Relaxed structures from a DFT study of Hf on Al's site next to a vacancy of O in Al2O3 (R-3c)

They can include metastable forms, forms that only their symmetry keeps from distorting, and reference structures, such as a clean host or a free molecule. Many lattices were held, and may come from another functional. Learned potentials proposed many of the starting structures, and made any amorphous part.

A supercell with the defect (75 Al, 1 Hf and 113 O atoms, charge -1, net moment 2 μB), relaxed in HSE06:
189
Lattice="4.7596 10.9917 -4.3321 7.1393 -9.6178 -4.3321 -11.8989 -1.374 -4.3321" pbc="T T T"
O 0.837 1.402 -11.812
Al -0.024 -0.008 -11.048
Al 0 -2.749 -10.596
Al -2.39 1.378 -10.582
Al 2.379 1.367 -10.613
O -3.106 -2.85 -9.75
O 1.655 -2.854 -9.751
O -3.112 -5.356 -9.738
O -0.917 -4.113 -9.745
O -0.732 -1.267 -9.745
O 4.036 -1.27 -9.736
O -3.306 0 -9.746
O 1.448 0 -9.73
O 6.212 -0.003 -9.75
O -0.756 1.258 -9.718
O 4.03 1.261 -9.741
O -3.115 2.866 -9.742
O 1.654 2.867 -9.738
O -0.93 4.126 -9.736
O -3.113 5.388 -9.745
Al -4.757 -5.48 -8.893
Al 0.017 -5.478 -8.908
Al -2.379 -1.374 -8.906
Al 2.38 -1.37 -8.909
Al 7.133 -1.377 -8.906
Al -4.76 2.75 -8.902
Al 0.001 2.746 -8.903
Al 4.754 2.749 -8.907
Al -2.395 6.881 -8.902
Al -4.822 -8.185 -8.386
Al -2.38 -4.117 -8.428
Al 2.394 -4.12 -8.426
Al -4.748 0.004 -8.432
Al 0.002 0.002 -8.417
Al 4.758 -0.001 -8.43
Al 9.514 -0.012 -8.424
Al -2.375 4.125 -8.417
Al 2.38 4.121 -8.421
Al -4.765 8.272 -8.422
O -6.447 -8.348 -7.564
O 0.752 -6.74 -7.57
O -6.233 -5.478 -7.567
O -1.452 -5.482 -7.578
O 3.314 -5.495 -7.579
O -4.033 -4.213 -7.578
O 0.737 -4.228 -7.585
O 5.494 -4.229 -7.581
O -6.412 -2.632 -7.582
O -1.651 -2.636 -7.585
O 3.113 -2.637 -7.58
O 7.868 -2.635 -7.581
O -3.833 -1.371 -7.584
O 0.922 -1.378 -7.583
O 5.681 -1.375 -7.582
O 10.438 -1.382 -7.582
O -6.387 -0.113 -7.611
O -1.649 -0.116 -7.58
O 3.11 -0.117 -7.586
O 7.864 -0.116 -7.584
O -4.015 1.491 -7.587
O 0.73 1.487 -7.579
O 5.488 1.484 -7.584
O 10.227 1.476 -7.567
O 3.304 2.747 -7.581
O 8.05 2.745 -7.581
O -6.19 2.758 -7.592
O -1.455 2.752 -7.576
O -4.02 4.019 -7.576
O 0.728 4.012 -7.58
O 5.489 4.008 -7.58
O -6.409 5.606 -7.578
O -1.651 5.614 -7.581
O 3.105 5.608 -7.577
O -3.839 6.875 -7.583
O 0.915 6.869 -7.584
O -6.423 8.133 -7.581
O -1.654 8.136 -7.582
O -1.594 -8.291 -7.515
O -4.061 -6.709 -7.533
O -4.041 9.709 -7.541
Al -7.107 1.39 -6.76
Al -7.152 -6.856 -6.726
Al 2.393 -6.868 -6.733
Al -2.385 -6.847 -6.73
Al 4.764 -2.751 -6.737
Al 9.524 -2.771 -6.74
Al -4.757 -2.739 -6.739
Al 0 -2.749 -6.746
Al -2.371 1.373 -6.734
Al 2.383 1.37 -6.743
Al 7.133 1.368 -6.742
Al -4.756 5.505 -6.739
Al 0.001 5.495 -6.736
Al 4.756 5.491 -6.736
Al -2.395 9.623 -6.745
Al 2.369 -9.619 -6.261
Al 0.005 -5.497 -6.257
Al 4.773 -5.506 -6.258
Al -7.124 -1.374 -6.27
Al -2.381 -1.374 -6.262
Al 2.384 -1.381 -6.265
Al 7.146 -1.377 -6.261
Al 0.006 2.748 -6.252
Al 4.758 2.748 -6.257
Al -4.733 2.763 -6.253
Al -2.378 6.874 -6.257
Al 2.379 6.86 -6.256
Al 7.132 6.859 -6.257
Al -4.769 -5.483 -6.244
Al -9.56 2.679 -6.168
O -7.722 0.158 -5.468
O 4.007 -9.748 -5.41
O 6.341 -8.179 -5.421
O 1.647 -8.131 -5.415
O 3.828 -6.869 -5.409
O -0.917 -6.848 -5.391
O -3.112 -5.596 -5.405
O 1.654 -5.604 -5.412
O 6.385 -5.581 -5.381
O -5.498 -4.002 -5.41
O -0.73 -4.012 -5.418
O 4.03 -4.009 -5.418
O 1.459 -2.758 -5.427
O -8.071 -2.733 -5.416
O -3.301 -2.748 -5.417
O 6.216 -2.741 -5.412
O -5.475 -1.487 -5.422
O -0.732 -1.495 -5.434
O 4.031 -1.485 -5.413
O -3.1 0.111 -5.418
O 1.658 0.1 -5.435
O 6.415 0.108 -5.425
O -5.616 1.399 -5.41
O -0.922 1.367 -5.426
O 3.842 1.36 -5.435
O -3.088 2.643 -5.409
O 1.656 2.633 -5.422
O 6.413 2.637 -5.42
O -7.785 2.669 -5.429
O -0.727 4.236 -5.422
O 4.034 4.239 -5.424
O -5.466 4.25 -5.413
O -3.291 5.5 -5.411
O 1.46 5.495 -5.42
O 6.217 5.49 -5.417
O -0.728 6.758 -5.416
O 4.03 6.756 -5.417
O 1.638 8.342 -5.419
O 6.41 8.315 -5.414
O 3.807 9.593 -5.424
Hf -9.713 0.256 -4.807
Al 4.732 -8.263 -4.57
Al -2.383 -4.121 -4.569
Al 2.381 -4.122 -4.576
Al -4.745 0.005 -4.578
Al 0.005 -0.018 -4.598
Al 4.766 0.007 -4.58
Al -2.362 4.123 -4.563
Al 4.762 8.241 -4.579
Al 2.386 4.121 -4.542
Al 2.374 -6.868 -4.09
Al -0.009 -2.767 -4.105
Al -4.766 -2.748 -4.094
Al 4.754 -2.744 -4.093
Al -7.099 1.402 -4.097
Al -2.361 1.383 -4.079
Al 2.376 1.375 -4.102
Al 0.007 5.493 -4.093
Al 4.756 5.495 -4.088
O 0.917 -4.133 -3.257
O -1.66 -2.87 -3.256
O 3.102 -2.862 -3.255
O -4.038 -1.267 -3.253
O 0.709 -1.297 -3.29
O -6.208 0.006 -3.251
O -1.48 -0.028 -3.263
O 0.7 1.216 -3.31
O 3.164 2.851 -3.317
O 0.921 4.132 -3.275
O 3.103 -5.383 -3.246
O 3.294 0.004 -3.24
O -4.016 1.262 -3.239
O -1.625 2.862 -3.233
O 3.117 5.38 -3.247
Al -2.401 -1.392 -2.408
Al 2.348 -1.394 -2.418
Al 0.085 2.729 -2.346
Al -0.06 -0.023 -1.964
O 1.552 -0.247 -1.143

A supercell with the defect (75 Al, 1 Hf and 113 O atoms, charge -1), relaxed in HSE06:
189
Lattice="4.7596 10.9917 -4.3321 7.1393 -9.6178 -4.3321 -11.8989 -1.374 -4.3321" pbc="T T T"
O 0.822 1.382 -11.761
Al -0.038 -0.023 -11.033
Al 0 -2.756 -10.593
Al 2.353 1.344 -10.599
Al -2.392 1.373 -10.58
O 6.205 -0.003 -9.753
O -3.099 -5.373 -9.743
O -0.913 -4.116 -9.743
O -3.106 -2.859 -9.748
O 1.654 -2.856 -9.746
O -0.734 -1.276 -9.738
O 4.032 -1.269 -9.732
O -3.306 -0.006 -9.744
O 1.443 -0.016 -9.706
O -0.766 1.249 -9.702
O 4.019 1.264 -9.748
O -3.115 2.865 -9.743
O 1.654 2.862 -9.736
O -0.928 4.12 -9.739
O -3.111 5.389 -9.745
Al -4.749 -5.499 -8.905
Al 0.028 -5.475 -8.909
Al -2.38 -1.383 -8.902
Al 2.379 -1.377 -8.896
Al 7.13 -1.377 -8.906
Al -4.756 2.75 -8.906
Al -0.001 2.741 -8.901
Al 4.749 2.746 -8.911
Al -2.393 6.882 -8.904
Al -4.84 -8.24 -8.389
Al -2.378 -4.128 -8.43
Al 2.395 -4.119 -8.425
Al -4.739 0.002 -8.435
Al 0.002 -0.002 -8.405
Al 4.753 -0.003 -8.429
Al 9.511 -0.02 -8.42
Al -2.371 4.125 -8.417
Al 2.378 4.119 -8.421
Al -4.764 8.277 -8.409
O -6.461 -8.358 -7.564
O -1.632 -8.298 -7.57
O -4.052 -6.731 -7.555
O 0.748 -6.747 -7.573
O -6.23 -5.486 -7.567
O -1.451 -5.489 -7.577
O 3.307 -5.495 -7.577
O -4.032 -4.224 -7.58
O 0.739 -4.229 -7.583
O 5.488 -4.223 -7.588
O -6.409 -2.636 -7.582
O -1.65 -2.642 -7.581
O 3.11 -2.636 -7.576
O 7.868 -2.638 -7.581
O -3.829 -1.375 -7.584
O 0.921 -1.38 -7.566
O 5.679 -1.375 -7.583
O 10.438 -1.389 -7.58
O -6.374 -0.119 -7.621
O -1.646 -0.12 -7.568
O 3.106 -0.117 -7.577
O 7.861 -0.121 -7.585
O -4.006 1.49 -7.59
O 0.73 1.485 -7.571
O 5.485 1.483 -7.59
O 10.216 1.466 -7.56
O 3.302 2.748 -7.583
O 8.04 2.741 -7.583
O -6.176 2.759 -7.602
O -1.452 2.75 -7.57
O -4.013 4.021 -7.576
O 0.728 4.012 -7.581
O 5.486 4.01 -7.587
O -6.405 5.605 -7.579
O -1.65 5.615 -7.583
O 3.106 5.61 -7.586
O -3.838 6.878 -7.581
O 0.917 6.87 -7.588
O -6.425 8.129 -7.576
O -1.654 8.138 -7.583
O -4.043 9.713 -7.533
Al -7.093 1.385 -6.778
Al -7.154 -6.861 -6.729
Al 2.384 -6.872 -6.734
Al -2.39 -6.85 -6.726
Al 0 -2.752 -6.739
Al 9.523 -2.782 -6.738
Al -4.755 -2.745 -6.743
Al 4.763 -2.748 -6.737
Al -2.369 1.371 -6.729
Al 2.385 1.374 -6.738
Al 7.128 1.363 -6.744
Al -4.751 5.505 -6.738
Al 0.001 5.498 -6.739
Al 4.757 5.494 -6.741
Al -2.398 9.627 -6.747
Al 2.361 -9.621 -6.265
Al -4.77 -5.49 -6.255
Al 0.001 -5.5 -6.261
Al 4.747 -5.499 -6.261
Al -7.119 -1.365 -6.268
Al -2.376 -1.376 -6.257
Al 2.381 -1.376 -6.252
Al 7.148 -1.383 -6.261
Al 4.759 2.75 -6.26
Al -4.726 2.765 -6.256
Al -2.377 6.877 -6.256
Al 2.381 6.863 -6.259
Al 7.134 6.868 -6.255
Al -9.493 2.656 -6.215
Al 0.008 2.752 -6.249
O -7.712 0.172 -5.493
O 3.992 -9.762 -5.411
O 6.275 -8.208 -5.443
O 1.64 -8.134 -5.419
O -0.924 -6.858 -5.405
O 3.811 -6.868 -5.407
O -3.115 -5.601 -5.41
O 1.645 -5.602 -5.411
O 6.352 -5.569 -5.393
O -5.496 -4.005 -5.414
O -0.73 -4.012 -5.417
O 4.02 -4.004 -5.417
O -3.299 -2.75 -5.418
O 1.457 -2.752 -5.416
O -8.07 -2.726 -5.413
O 6.217 -2.746 -5.412
O -5.47 -1.488 -5.424
O -0.729 -1.493 -5.422
O 4.031 -1.484 -5.41
O -3.091 0.113 -5.415
O 1.653 0.111 -5.405
O 6.418 0.103 -5.43
O -5.597 1.396 -5.416
O -0.904 1.374 -5.399
O 3.846 1.354 -5.446
O -3.081 2.643 -5.408
O 1.656 2.632 -5.422
O 6.415 2.636 -5.425
O -7.741 2.687 -5.447
O -0.727 4.241 -5.425
O -5.454 4.253 -5.413
O 4.04 4.25 -5.443
O -3.288 5.504 -5.411
O 1.463 5.497 -5.426
O 6.222 5.496 -5.419
O -0.727 6.76 -5.419
O 4.033 6.76 -5.42
O 1.637 8.339 -5.419
O 6.411 8.331 -5.412
O 3.807 9.589 -5.419
Hf -9.744 0.273 -4.793
Al 4.703 -8.273 -4.571
Al -2.383 -4.123 -4.572
Al 2.376 -4.12 -4.572
Al -4.739 0.005 -4.581
Al 0.006 -0.013 -4.575
Al 4.772 0.005 -4.581
Al -2.36 4.127 -4.563
Al 2.391 4.124 -4.562
Al 4.762 8.239 -4.573
Al 2.367 -6.865 -4.093
Al -0.009 -2.757 -4.099
Al -4.766 -2.749 -4.098
Al 4.759 -2.748 -4.092
Al -7.096 1.401 -4.132
Al -2.359 1.392 -4.071
Al 2.392 1.389 -4.096
Al 0.007 5.493 -4.094
Al 4.764 5.494 -4.095
O 3.214 2.866 -3.383
O 0.916 -4.124 -3.253
O -1.66 -2.866 -3.254
O -4.039 -1.267 -3.257
O 0.712 -1.276 -3.273
O -6.213 0.01 -3.257
O -1.468 -0.025 -3.268
O 0.922 4.132 -3.285
O 3.124 5.378 -3.256
O 3.099 -5.38 -3.247
O 3.104 -2.858 -3.249
O 3.302 0.01 -3.239
O -4.014 1.26 -3.237
O 0.758 1.271 -3.187
O -1.632 2.873 -3.231
Al -2.406 -1.391 -2.406
Al 2.36 -1.384 -2.411
Al 0.055 2.795 -2.295
Al -0.077 -0.021 -1.946
O 1.568 -0.213 -1.124
